## CuIr2Sc4 (R-3m, No. 166)
r2SCAN+SOC results
computed energy band gap: 0.00 eV

## HgK2Br3Cl (Cm, No. 8)
DFT (PBEsol) results
remark: doubtful: the cell and its end members may not have kept one structure
ΔE_mix vs. C2/m K2HgCl4 and C2/m K2HgBr4: 2.888 meV atom⁻¹

## GaTlCdSe2Te2 (C2, No. 5)
DFT-LDA results
hole effective mass (harmonic mean over directions): 0.132 m_e

## GaSr2Ba (P4/mmm, No. 123)
DFT (PBEsol) results
remark: without LO-TO splitting
highest optical phonon frequency at Γ: 116 cm⁻¹

## calcium zirconate (CaZrO3) (R-3c, No. 167)
TM results
electron effective mass m*: 0.68 m_e

## LiHf (P4/nmm, No. 129)
DFT (PBEsol) results
electronic density of states near the Fermi level (within about 0.2 eV): 0.602 states/eV per atom
ħω_p (directional average): 3.623 eV
ħω_p,ab: 3.758 eV
Drude plasma energy ħω_p along the c axis: 3.334 eV
directionally averaged resistivity–mean free path product: 17.37 10⁻¹⁶ Ω m²
in-plane ρλ product: 16.83 10⁻¹⁶ Ω m²

## rhombohedral lanthanum gallate, pressure: 15 GPa
r2SCAN meta-GGA results
lowest optical phonon frequency at Γ (imaginary shown as negative): 40.74 cm⁻¹
orientation-averaged phonon thermal conductivity at 300 K: 4.868 W/m-K
κ_L perpendicular to c at 300 K: 4.320 W/m-K
lattice thermal conductivity parallel to c (300 K): 5.963 W/m-K
mean phonon thermal conductivity κ_ph at 300 K, excluding phonon-isotope scattering: 4.886 W/m-K

## AlScN2 (P-4m2, No. 115), -2% isotropic strain within the (001) plane
WC results
strain energy E_s: 5.675 meV atom⁻¹
mean in-plane normal stress in the tension-positive convention: -3.858 GPa